Simulation summary

Sc3GeTe2 [Fddd], (001)-oriented surface, 6.0 Å film by DFT (LDA) -> work function 3.90 eV